Computed values

Task: estimate the rev-vdW-DF2 result for Te_Se⁰ (next to 3 Mo) in MoSe₂Te₂Ti (P3m1, no. 156) (24-atom host supercell).
Answer: D(E) averaged from about 0.4 eV below to about 0.4 eV above E_F 0.464 states/eV per atom

Q: What does LAK give for PdRuSi₄ (R3̄m, no. 166)?
A: The D(E) averaged from about 0.4 eV below to about 0.4 eV above E_F is 0.340 states/eV per atom.

Q: What does GGA-PBEsol give for V_N⁰ in epsilon-dititanium nitride (24-atom host supercell)?
A: The D(E) averaged from about 0.4 eV below to about 0.4 eV above E_F is 0.616 states/eV per atom.

Task: estimate the rev-vdW-DF2 result for NbW2MoSe8 (P-6m2).
Answer: D(E) averaged from about 0.4 eV below to about 0.4 eV above E_F 0.252 states/eV per atom

Q: What does GGA-PBEsol give for Lu_Sc in ScSn₃ (P6₃/mmc, no. 194) (Lu doping level: 25%)?
A: The D(E) averaged from about 0.4 eV below to about 0.4 eV above E_F is 0.544 states/eV per atom.

Task: estimate the GGA-PBE result for Sr2ZrNbO6 (P4/m).
Answer: D(E) averaged from about 0.4 eV below to about 0.4 eV above E_F 0.229 states/eV per atom

Q: What does SCAN give for V_W⁰ in ditungsten carbide (P3̄1m, no. 162) (27-atom host supercell)?
A: The D(E) averaged from about 0.4 eV below to about 0.4 eV above E_F is 0.452 states/eV per atom.

Task: estimate the GGA-PBE result for HfSi₄Ti₃ (Pm, no. 6).
Answer: D(E) averaged from about 0.4 eV below to about 0.4 eV above E_F 0.399 states/eV per atom